Simulation summary

- orthorhombic rubidium potassium gallium fluoride RbKGaF5 [Pmmm]: r2SCAN+D4 (remark: without LO-TO splitting) maximum zone-center phonon frequency (no LO-TO splitting) 525 cm⁻¹
- tetragonal Lu-Sc compound LuSc4 [I4/mmm]: DFT (PBEsol) Debye temperature (elastic) 266.3 K
- tetragonal Pd-Co compound PdCo8 [I4/mmm]: r2SCAN meta-GGA (remark: without LO-TO splitting) maximum zone-center phonon frequency (no LO-TO splitting) 273 cm⁻¹
- tetragonal Hf2GeN4 [I-42d], uniaxial [001] strain of +2.4%: DD-RSH-CAM calculated direct band gap 3.222 eV